PET-OMAD-S (machine-learned potential) run on Ti2VC3 in Immm, orthorhombic finished: heat of formation = -0.82 eV atom⁻¹
DFT (PBE) run on NaEuGa6 in P4/mmm finished: heat of formation = -0.20 eV atom⁻¹